| crystal | symmetry | system | method | remark | result |
|---|---|---|---|---|---|
| La2NiSb | #62 | (010) slab, film 9.0 angstroms in thickness | HSE06 | - | D(E) averaged from about 0.2 eV below to about 0.2 eV above EF 0.639 states/eV per atom |
| CuAuSn | #216 | (110) slab, film 6.4 angstroms in thickness | HSE06 | doubtful | D(E) averaged from about 0.2 eV below to about 0.2 eV above EF 0.300 states/eV per atom |
| Zr2Co2Au | P4/mbm | (100) surface, 10.3 Å film | r²SCAN | - | D(E) averaged from about 0.2 eV below to about 0.2 eV above EF 1.051 states/eV per atom |
| L12 Pt3Sn | Pm-3m | (111) surface, 11.6 Å film | PBEsol | - | D(E) averaged from about 0.2 eV below to about 0.2 eV above EF 0.754 states/eV per atom |
| UOs2 | #194 | (10-10) slab, film 14.0 angstroms in thickness | optPBE-vdW | - | D(E) averaged from about 0.2 eV below to about 0.2 eV above EF 1.929 states/eV per atom |
| Ru2CuAl3 | - | (010)-oriented film, slab thickness ca. 12 Å, Miller indices {110} referred to the underlying cubic lattice | LDA | - | D(E) averaged from about 0.2 eV below to about 0.2 eV above EF 0.356 states/eV per atom |
| Pd2Au3Sn2 | #12 | (001) slab, film 7.7 angstroms in thickness | PBEsol | - | D(E) averaged from about 0.2 eV below to about 0.2 eV above EF 0.426 states/eV per atom |
| TaNb2Mn3 | #123 | (110) slab, film 6.4 angstroms in thickness | r²SCAN | - | D(E) averaged from about 0.2 eV below to about 0.2 eV above EF 0.746 states/eV per atom; spin polarization ratio near the Fermi energy -18.06 %; highest spin moment of any atom 3.095 μ_B |
| Sc5CoNi4 | P4/mmm | (110) surface, 6.6 Å film | HSE06 | - | D(E) averaged from about 0.2 eV below to about 0.2 eV above EF 0.408 states/eV per atom; spin polarization ratio near the Fermi energy 2.67 %; highest spin moment of any atom 1.622 μ_B |
| Ru3Ni | #187 | (11-20) slab, film 4.0 angstroms in thickness | HISS | - | D(E) averaged from about 0.2 eV below to about 0.2 eV above EF 0.580 states/eV per atom |
| MoCr | #221 | (110) slab, film 12.7 angstroms in thickness | PBEsol | - | D(E) averaged from about 0.2 eV below to about 0.2 eV above EF 0.890 states/eV per atom |
| Ca2PtPd | #225 | (110) slab, film 4.9 angstroms in thickness | PBEsol | - | D(E) averaged from about 0.2 eV below to about 0.2 eV above EF 0.420 states/eV per atom |
| Pt2PdSe6 | #162 | - | PBEsol | - | D(E) averaged from about 0.2 eV below to about 0.2 eV above EF 0.289 states/eV per atom |
| PtAg5 | - | (10-10)-oriented film, ~13 Å thick ({11-20} of the parent hexagonal lattice), outermost Ag replaced by Au | HSE06 | - | D(E) averaged from about 0.2 eV below to about 0.2 eV above EF 0.244 states/eV per atom |
| 3R-CaGe2 | R-3m | - | r²SCAN | - | D(E) averaged from about 0.2 eV below to about 0.2 eV above EF 0.158 states/eV per atom; Fermi-surface average of vF 4.320 10⁵ m/s |
| Fe | #166 | (0001) slab, film 13.5 angstroms in thickness | LDA | - | D(E) averaged from about 0.2 eV below to about 0.2 eV above EF 1.414 states/eV per atom |
| Ta4Mo | - | (100)-oriented film, slab thickness ca. 11 Å, Miller indices {210} referred to the underlying cubic lattice | HISS | - | D(E) averaged from about 0.2 eV below to about 0.2 eV above EF 0.735 states/eV per atom |
| Ca3Al2Si2 | #71 | (010) slab, film 11.1 angstroms in thickness | LDA | - | D(E) averaged from about 0.2 eV below to about 0.2 eV above EF 0.425 states/eV per atom |
| W6Ag | C2/m | (110) surface, 8.1 Å film | HSE06 | - | D(E) averaged from about 0.2 eV below to about 0.2 eV above EF 0.564 states/eV per atom |
| Zr2MoB6 | #191 | (10-10) slab, film 4.6 angstroms in thickness | PBEsol | - | D(E) averaged from about 0.2 eV below to about 0.2 eV above EF 0.493 states/eV per atom |
| Pd6BBi2 | #225 | (111) slab, film 4.8 angstroms in thickness | PBEsol | doubtful | D(E) averaged from about 0.2 eV below to about 0.2 eV above EF 0.716 states/eV per atom |
| Sc6BiO12 | R-3 | (10-11) surface, 11.9 Å film | HSE06 | - | D(E) averaged from about 0.2 eV below to about 0.2 eV above EF 0.247 states/eV per atom |
| NbMo3 | #166 | (0001) slab, film 5.5 angstroms in thickness | r²SCAN | - | D(E) averaged from about 0.2 eV below to about 0.2 eV above EF 1.006 states/eV per atom |
| Pt5Pd4 | #71 | (001) slab, film 17.5 angstroms in thickness | r²SCAN | - | D(E) averaged from about 0.2 eV below to about 0.2 eV above EF 1.831 states/eV per atom |
| ScTiIr | #189 | (10-10) slab, film 9.4 angstroms in thickness | r2SCAN+SOC | - | D(E) averaged from about 0.2 eV below to about 0.2 eV above EF 1.076 states/eV per atom |
| Fe2CoPtNi2 | P4mm | (110) surface, 7.3 Å film | HSE06 | - | D(E) averaged from about 0.2 eV below to about 0.2 eV above EF 0.306 states/eV per atom; spin polarization ratio near the Fermi energy -15.08 %; highest spin moment of any atom 3.356 μ_B |
| V2Ru | - | (0001) film, about 13 Å thick ({111} on the underlying cubic axes) | HSE06 | - | D(E) averaged from about 0.2 eV below to about 0.2 eV above EF 0.516 states/eV per atom |
| MnFe3 | #139 | (100) slab, film 5.1 angstroms in thickness | HSE06 | - | D(E) averaged from about 0.2 eV below to about 0.2 eV above EF 0.389 states/eV per atom; spin polarization ratio near the Fermi energy -29.61 %; highest spin moment of any atom 4.130 μ_B |
| Zr2TiZn3 | #123 | (101) slab, film 9.2 angstroms in thickness | r2SCAN+SOC | - | D(E) averaged from about 0.2 eV below to about 0.2 eV above EF 0.972 states/eV per atom |
| Ni5Ge | - | (100)-oriented film, around 11 angstroms thick, outermost nickel swapped out for platinum | PBEsol | - | D(E) averaged from about 0.2 eV below to about 0.2 eV above EF 1.237 states/eV per atom; spin polarization ratio near the Fermi energy -24.98 %; highest spin moment of any atom 0.277 μ_B |
| Fe5Ni | C2/m | (010) surface, 10.9 Å film | PBEsol | not the ground state | D(E) averaged from about 0.2 eV below to about 0.2 eV above EF 1.581 states/eV per atom; spin polarization ratio near the Fermi energy 2.35 %; highest spin moment of any atom 2.889 μ_B |
| IrPt8 | I4/mmm | (110) surface, 11.7 Å film | r2SCAN+SOC | - | D(E) averaged from about 0.2 eV below to about 0.2 eV above EF 1.564 states/eV per atom |